Simulation summary

Task: estimate the SOGGA result for CrKF6 [#148] (FM configuration).
Answer: average volume per atom 14.1 Å³ per atom

Task: estimate the HSE06 hybrid DFT result for Pd3Fe5Mn2 [#10] (remark: doubtful).
Answer: average volume per atom 14.4 Å³ per atom